Relaxed structures from a DFT study of these cases:
- In in place of one Ti atom 0.2 Å below the Si/Ti-terminated Ti5Si3(0001) surface
- In in place of one Ti atom 1.1 Å below the Si/Ti-terminated Ti5Si3(0001) surface
- In in place of one Ti atom 3.8 Å below the Si/Ti-terminated Ti5Si3(0001) surface
- In in place of one Ti atom 5.1 Å below the Si/Ti-terminated Ti5Si3(0001) surface

They can include metastable forms, forms that only their symmetry keeps from distorting, and reference structures, such as a clean host or a free molecule. Many lattices were held, and may come from another functional. Learned potentials proposed many of the starting structures, and made any amorphous part.

A slab (1 In, 18 Si and 27 Ti atoms), relaxed in rev-vdW-DF2 with the first 16 atoms held:
46
Lattice="7.4436 0 0 -3.7218 6.4463 0 0 0 26.3" pbc="T T F"
Si 2.915 0 5.5
Ti 5.585 0 5.5
Ti 0.929 1.609 5.5
Si -1.458 2.524 5.5
Si 2.264 3.922 5.5
Ti -2.793 4.837 5.5
Ti 3.722 2.149 6.776
Ti 0 4.298 6.776
Ti 1.858 0 8.052
Si 4.529 0 8.052
Ti -0.929 1.609 8.052
Si 1.458 2.524 8.052
Si -2.264 3.922 8.052
Ti 2.793 4.837 8.052
Ti 3.722 2.149 9.328
Ti 0 4.298 9.328
Si 2.919 0 10.59
Ti 5.594 0 10.625
Ti 0.919 1.598 10.596
Si -1.462 2.532 10.609
Si 2.259 3.914 10.609
Ti 4.641 4.848 10.596
Ti 3.721 2.14 11.877
Ti 0 4.306 11.877
Ti 1.831 0 13.109
Si 1.453 2.525 13.132
Si 5.175 3.921 13.132
Si 4.499 0 13.206
Ti 6.507 1.6 13.166
Ti 2.785 4.846 13.167
Ti 3.719 2.191 14.446
Ti -0.003 4.255 14.446
Si 2.939 0 15.565
Ti 0.886 1.596 15.638
Ti 4.608 4.85 15.638
Ti 5.591 0 15.72
Si 5.949 2.576 15.788
Si 2.227 3.87 15.788
Ti 3.724 1.984 17.148
Ti 0.003 4.462 17.148
Ti -0.805 1.542 18.087
Si 1.518 2.725 18.106
Si 5.24 3.72 18.106
Ti 2.917 4.904 18.087
In 1.679 0 18.384
Si 4.711 0 18.408

A slab (1 In, 18 Si and 27 Ti atoms), relaxed in rev-vdW-DF2 with the first 16 atoms held:
46
Lattice="7.4436 0 0 -3.7218 6.4463 0 0 0 26.3" pbc="T T F"
Si 2.915 0 5.5
Ti 5.585 0 5.5
Ti 0.929 1.609 5.5
Si -1.458 2.524 5.5
Si 2.264 3.922 5.5
Ti -2.793 4.837 5.5
Ti 3.722 2.149 6.776
Ti 0 4.298 6.776
Ti 1.858 0 8.052
Si 4.529 0 8.052
Ti -0.929 1.609 8.052
Si 1.458 2.524 8.052
Si -2.264 3.922 8.052
Ti 2.793 4.837 8.052
Ti 3.722 2.149 9.328
Ti 0 4.298 9.328
Ti 5.6 0.002 10.599
Ti 0.923 1.595 10.599
Si -1.457 2.536 10.605
Si 2.254 3.916 10.605
Ti 4.642 4.849 10.599
Si -0.797 6.441 10.605
Ti 3.722 2.149 11.865
Ti 0 4.298 11.889
Si 1.449 2.539 13.148
Si -2.247 3.922 13.147
Si 0.799 6.432 13.148
Ti 1.842 0.007 13.152
Ti 6.517 1.591 13.152
Ti 2.808 4.848 13.152
Ti 3.722 2.149 14.389
Ti 0 4.297 14.511
Si 2.918 0.058 15.648
Si 5.935 2.498 15.649
Si 2.314 3.891 15.648
Ti 0.916 1.61 15.704
Ti -2.785 4.849 15.704
Ti 1.87 6.434 15.704
Ti 3.723 2.149 17.11
In 0.001 4.298 17.48
Ti -0.898 1.568 18.062
Ti 2.814 4.883 18.062
Ti -1.912 6.441 18.063
Si 4.563 0.148 18.404
Si 1.57 2.422 18.404
Si 5.036 3.877 18.404

A slab (1 In, 18 Si and 27 Ti atoms), relaxed in rev-vdW-DF2 with the first 16 atoms held:
46
Lattice="7.4436 0 0 -3.7218 6.4463 0 0 0 26.3" pbc="T T F"
Si 2.915 0 5.5
Ti 5.585 0 5.5
Ti 0.929 1.609 5.5
Si -1.458 2.524 5.5
Si 2.264 3.922 5.5
Ti -2.793 4.837 5.5
Ti 3.722 2.149 6.776
Ti 0 4.298 6.776
Ti 1.858 0 8.052
Si 4.529 0 8.052
Ti -0.929 1.609 8.052
Si 1.458 2.524 8.052
Si -2.264 3.922 8.052
Ti 2.793 4.837 8.052
Ti 3.722 2.149 9.328
Ti 0 4.298 9.328
Ti 5.601 0.002 10.598
Ti 0.923 1.595 10.599
Si -1.456 2.535 10.603
Si 2.254 3.917 10.603
Ti 4.642 4.849 10.599
Si -0.797 6.44 10.603
Ti 3.722 2.149 11.864
Ti 0 4.297 11.889
Ti 1.845 0.01 13.149
Ti 6.513 1.592 13.149
Ti 2.809 4.844 13.149
Si 1.445 2.542 13.152
Si -2.242 3.924 13.151
Si 0.798 6.426 13.151
Ti 3.723 2.148 14.383
Ti 0.001 4.298 14.553
Si 2.938 0.026 15.676
Ti 5.618 0.001 15.665
Ti 0.915 1.581 15.666
Si 5.953 2.531 15.676
Si 2.276 3.889 15.674
Ti 4.635 4.864 15.665
Ti 3.723 2.149 17.078
Ti -0.899 1.601 18.026
Ti 2.788 4.868 18.024
Ti -1.885 6.427 18.026
Si 4.58 0.138 18.266
Si 1.553 2.414 18.264
Si 5.037 3.897 18.265
In 0.002 4.298 18.961

A slab (1 In, 18 Si and 27 Ti atoms), relaxed in rev-vdW-DF2 with the first 16 atoms held:
46
Lattice="7.4436 0 0 -3.7218 6.4463 0 0 0 26.3" pbc="T T F"
Si 2.915 0 5.5
Ti 5.585 0 5.5
Ti 0.929 1.609 5.5
Si -1.458 2.524 5.5
Si 2.264 3.922 5.5
Ti -2.793 4.837 5.5
Ti 3.722 2.149 6.776
Ti 0 4.298 6.776
Ti 1.858 0 8.052
Si 4.529 0 8.052
Ti -0.929 1.609 8.052
Si 1.458 2.524 8.052
Si -2.264 3.922 8.052
Ti 2.793 4.837 8.052
Ti 3.722 2.149 9.328
Ti 0 4.298 9.328
Ti 5.604 0.002 10.606
Ti 0.922 1.592 10.606
Si -1.455 2.534 10.604
Si 2.255 3.919 10.605
Ti 4.64 4.852 10.606
Si -0.8 6.439 10.605
Ti 3.722 2.149 11.86
Ti 0 4.298 11.878
Si 4.547 0.059 13.11
Si 1.499 2.479 13.111
Si 5.119 3.909 13.112
Ti -0.922 1.608 13.195
Ti 2.79 4.844 13.195
Ti -1.868 6.441 13.196
Ti 3.722 2.149 14.468
In 0 4.298 14.546
Si 2.935 0.094 15.822
Ti 0.9 1.576 15.751
Si 5.896 2.494 15.82
Si 2.336 3.858 15.821
Ti -2.807 4.88 15.753
Ti 1.908 6.437 15.751
Ti 3.724 2.149 17.284
Ti -0.001 4.296 17.268
Ti 6.511 1.608 18.148
Ti 1.865 0.003 18.151
Ti 2.794 4.83 18.151
Si 1.434 2.495 18.376
Si -2.277 3.958 18.379
Si 0.845 6.439 18.376

A slab (1 In, 18 Si and 27 Ti atoms), relaxed in rev-vdW-DF2 with the first 16 atoms held:
46
Lattice="7.4436 0 0 -3.7218 6.4463 0 0 0 26.3" pbc="T T F"
Si 2.915 0 5.5
Ti 5.585 0 5.5
Ti 0.929 1.609 5.5
Si -1.458 2.524 5.5
Si 2.264 3.922 5.5
Ti -2.793 4.837 5.5
Ti 3.722 2.149 6.776
Ti 0 4.298 6.776
Ti 1.858 0 8.052
Si 4.529 0 8.052
Ti -0.929 1.609 8.052
Si 1.458 2.524 8.052
Si -2.264 3.922 8.052
Ti 2.793 4.837 8.052
Ti 3.722 2.149 9.328
Ti 0 4.298 9.328
Si 2.949 0 10.506
Ti 5.577 0 10.601
Ti 0.927 1.605 10.583
Si 5.983 2.526 10.619
Si 2.261 3.92 10.62
Ti -2.795 4.841 10.583
Ti 3.723 2.131 11.884
Ti 0.001 4.315 11.884
Si 4.608 0 13.134
Ti -0.884 1.589 13.178
Si 1.481 2.675 13.218
Si 5.203 3.77 13.22
Ti 2.837 4.857 13.179
In -2.052 6.445 13.19
Ti 3.717 2.067 14.488
Ti -0.004 4.378 14.488
Ti 5.623 -0.001 15.67
Si -1.452 2.544 15.698
Si 2.27 3.901 15.7
Ti 0.943 1.588 15.801
Ti -2.779 4.858 15.802
Si 3.024 -0.001 15.966
Ti 3.745 2.228 17.198
Ti 0.021 4.217 17.198
Ti -0.902 1.6 18.094
Ti 2.819 4.844 18.096
Ti -1.819 6.446 18.248
Si 0.826 6.445 18.211
Si 1.467 2.486 18.388
Si -2.255 3.959 18.389
